With RPBE, we obtain for ordered Ta0.5Nb0.5P [Pmm2] (Pmm2 ordered phase, 38% dissimilar pairs) a theoretical Eg of 0.00 eV. Calculations on InGa3P2As2 [Pmm2] (+1% biaxial strain in the (001) plane, other dimensions held) with BLYP yield an electron band mass of 0.04 m₀. With r²SCAN, we obtain for Ga3PAs2 [Imm2] a hole effective mass (harmonic mean over directions) of 0.158 m₀. Calculations on NbHfC2 [P4/mmm] (+0.8% biaxial strain parallel to (100)) with PBE yield a cell volume per atom of 12.0 Å3/atom. With WC, we obtain for Ga2ScN3 [P3m1] a theoretical Eg^dir of 2.060 eV. Calculations on CsNiAs2Te7 [C2] with MACE-MPA-0 (machine-learned potential) (remark: doubtful: it relaxed to a cell whose proportions differ from the given one's by over 8%; without LO-TO splitting) yield a highest-frequency Γ mode without LO–TO splitting of 176 cm-1. Calculations on 2H-SiC [P63mc] (+2.4% biaxial strain in the (10-10) plane, other dimensions held) with GW (G₀W₀@PBE) yield a theoretical Eg of 3.01 eV. When unstrained SiC (2H, P63mc) is measured, the band gap is 3.3 eV (298 K, indirect, approximate). Calculations on ordered NiGe0.25Si0.75 [R3] (uniaxial strain ε = +2.4% along [1-100]) with SCAN yield an electronic DOS in a window of about ±0.2 eV centered on the Fermi energy of 0.316 states/eV per atom.